formula  symmetry  method  result
AgAuF4 (silver gold fluoride)  No. 71  r2SCAN+rVV10  electron mass within layers 2.6 m_e; electron density of states mass 7.1 m_e; effective density of conduction states at 300 K 4.7e+20 per cm³; distance to the next conduction band 1.75 eV; hole mass 6.5 m_e; hole mass within layers 4.4 m_e
CH4AgClN2S  Pbca  r2SCAN+rVV10  electron mass within layers 1.2 m_e; electron density of states mass 1.5 m_e; effective density of conduction states at 300 K 4.8e+19 per cm³; distance to the next conduction band 0.00 eV; hole mass 2.5 m_e; hole mass within layers 1.7 m_e
V3OF11  P21  r2SCAN+U+rVV10  electron mass within layers 13 m_e; electron density of states mass 17 m_e; effective density of conduction states at 300 K 1.8e+21 per cm³; distance to the next conduction band of its spin 0.02 eV; hole mass 8.3 m_e; hole mass within layers 5.5 m_e
NiMn5O12 (nickel manganese oxide)  No. 12  r2SCAN+U+rVV10  electron mass within layers 2.6 m_e; electron density of states mass 3.6 m_e; effective density of conduction states at 300 K 1.7e+20 per cm³; distance to the next conduction band of its spin 0.01 eV; distance to the conduction bottom of the other spin 0.32 eV; hole mass 4.0 m_e
Br2 Cl1 In1  No. 5  r2SCAN+rVV10  electron mass within layers 0.49 m_e; electron density of states mass 0.44 m_e; effective density of conduction states at 300 K 7.4e+18 per cm³; distance to the next conduction band 0.49 eV; hole mass 1.6 m_e; hole mass within layers 2.2 m_e
Br1 F3 Mn2  No. 164  r2SCAN+U+rVV10  electron mass within layers 0.44 m_e; electron density of states mass 0.27 m_e; effective density of conduction states at 300 K 3.6e+18 per cm³; distance to the next conduction band of its spin 2.60 eV; distance to the conduction bottom of the other spin 0.58 eV; hole mass 3.8 m_e
alpha-MoO3  -  r2SCAN+rVV10  electron mass within layers 0.73 m_e; electron density of states mass 2.6 m_e; effective density of conduction states at 300 K 1.1e+20 per cm³; distance to the next conduction band 0.00 eV; hole mass 1.7 m_e; hole mass within layers 1.2 m_e
O4 Pb1 Si1 Tl2  No. 31  r2SCAN+rVV10  electron mass within layers 0.58 m_e; electron density of states mass 2.7 m_e; effective density of conduction states at 300 K 1.1e+20 per cm³; distance to the next conduction band 0.00 eV; hole mass 1.3 m_e; hole mass within layers 1.1 m_e
Br1 O1 V1  No. 59  r2SCAN+U+rVV10  electron mass within layers 3.0 m_e; electron density of states mass 8.0 m_e; effective density of conduction states at 300 K 5.6e+20 per cm³; distance to the next conduction band of its spin 0.01 eV; hole mass 3.3 m_e; hole mass within layers 2.3 m_e
C3H4EuN4O3  No. 14  r2SCAN+rVV10  electron mass within layers 0.89 m_e; electron density of states mass 0.52 m_e; effective density of conduction states at 300 K 9.3e+18 per cm³; distance to the next conduction band of its spin 0.50 eV; distance to the conduction bottom of the other spin 0.09 eV; hole density of states mass 23 m_e
F1 In1 O1  No. 59  r2SCAN+rVV10  electron mass within layers 0.28 m_e; electron density of states mass 0.30 m_e; effective density of conduction states at 300 K 4e+18 per cm³; distance to the next conduction band 3.89 eV; hole mass 1.7 m_e; hole mass within layers 1.2 m_e
C2 Co1 N2 S2  No. 12  r2SCAN+rVV10  electron mass within layers 4.9 m_e; electron density of states mass 5.7 m_e; effective density of conduction states at 300 K 3.4e+20 per cm³; distance to the next conduction band of its spin 0.11 eV; hole mass 3.1 m_e; hole mass within layers 2.1 m_e
InAlSnF6 (indium aluminum tin fluoride)  No. 8  r2SCAN+rVV10  electron mass within layers 1.6 m_e; electron density of states mass 1.3 m_e; effective density of conduction states at 300 K 3.6e+19 per cm³; distance to the next conduction band 0.43 eV; hole mass 4.5 m_e; hole mass within layers 3.4 m_e
Br1 Mg1 S2 Sb1  No. 12  r2SCAN+rVV10  electron mass within layers 0.34 m_e; electron density of states mass 1.4 m_e; effective density of conduction states at 300 K 4.3e+19 per cm³; distance to the next conduction band 0.50 eV; hole mass 2.2 m_e; hole mass within layers 1.9 m_e
CaMg2I6 (calcium magnesium iodide)  No. 12  r2SCAN+rVV10  electron mass within layers 0.80 m_e; electron density of states mass 3.0 m_e; effective density of conduction states at 300 K 1.3e+20 per cm³; distance to the next conduction band 0.13 eV; hole mass 1.1 m_e; hole mass within layers 2.5 m_e
Ca1 Cl1 I1  No. 12  r2SCAN+rVV10  electron mass within layers 0.87 m_e; electron density of states mass 2.2 m_e; effective density of conduction states at 300 K 8.4e+19 per cm³; distance to the next conduction band 0.03 eV; hole mass 1.4 m_e; hole mass within layers 0.96 m_e